Computed values

Formula, Space group, Functional, R(450 nm) [%], R(550 nm) [%], R(633 nm) [%], R(650 nm) [%]
Zn5Pt3La2, Ibam, r2SCAN meta-GGA, 49, 57, 62, 62
CuPd2Mg3, P4/mmm, r2SCAN meta-GGA, 63, 68, 77, 79
ScCoRu2C, P4/mmm, r2SCAN meta-GGA, 50, 52, 51, 50
ZnBaGe, P63/mmc, r2SCAN meta-GGA, 34, 38, 47, 47
Au2YbSi2, I4/mmm, r2SCAN meta-GGA, 49, 44, 42, 43
Ta5Nb2W, Pbam, r2SCAN meta-GGA, 53, 57, 62, 63
AuRhTi, Cmcm, r2SCAN meta-GGA, 54, 56, 57, 58
Hf2Rh3Sn, P-3m1, r2SCAN meta-GGA, 41, 38, 42, 42
PdRuPuU, F-43m, r2SCAN meta-GGA, 64, 64, 66, 66
TiZr2N, Immm, r2SCAN meta-GGA, 48, 53, 53, 54
IrLa3S2, I4/mmm, r²SCAN+rVV10, 30, 33, 30, 30
MgNi2Ga2, P-3m1, r2SCAN meta-GGA, 45, 35, 47, 50
In4IrNiSc2, Amm2, r2SCAN meta-GGA, 51, 51, 53, 54
SrCoC, P21/c, r2SCAN meta-GGA, 41, 45, 45, 44
Sn3CuNi4La2, P-4m2, r2SCAN meta-GGA, 43, 46, 53, 55
Al7Ga6Y4, Im-3m, r2SCAN meta-GGA, 68, 69, 72, 72
RbK2C2O6, R-3m, r2SCAN meta-GGA, 3, 4, 8, 12
Ti5Sn2As2, Cmce, r2SCAN meta-GGA, 44, 46, 47, 48
Pt4Ru, R-3m, r2SCAN meta-GGA, 74, 78, 79, 80
PtNiY2, Amm2, r2SCAN meta-GGA, 53, 56, 55, 56
SrTaTeO6, P-31c, r2SCAN meta-GGA, 26, 22, 16, 16
Ga2InCa3, P4/mmm, r2SCAN meta-GGA, 53, 64, 70, 70
Ga2Pd2YLa, P-3m1, r2SCAN meta-GGA, 36, 45, 55, 58
AlZn6Ca, P4/mmm, r2SCAN meta-GGA, 66, 68, 76, 75
Ga3Cu4PdY2, P-4m2, r2SCAN meta-GGA, 46, 61, 73, 75
VCrCoIr, Pmmm, r2SCAN meta-GGA, 61, 63, 63, 63
rock-salt ScS, Fm-3m, r2SCAN meta-GGA, 31, 67, 78, 80
Ti3Ta2NbC6, C2/m, r2SCAN meta-GGA, 40, 32, 31, 32
V2CoAl, I4/mmm, r2SCAN meta-GGA, 60, 60, 56, 56
Ti8C4ON3, R-3m, r2SCAN meta-GGA, 33, 29, 32, 35
TlPdY, P-62m, r2SCAN meta-GGA, 48, 53, 50, 49
Mo4W4V, Fmmm, r2SCAN meta-GGA, 57, 56, 58, 59